InGa2BSb4 [P-4m2, tetragonal] was studied in PBEsol (remark: without LO-TO splitting), where its maximum zone-center phonon frequency (no LO-TO splitting) equals 454 1/cm.

Within r2SCAN, ordered PuAs0.75P0.25 [Pm-3m, cubic] (+1% biaxial strain parallel to (001)) (remark: doubtful: the cells may be in different spin or electronic states, so their differences needn't come from the stated change) is found to have a total magnetic moment per atom of 2.5 μB per atom.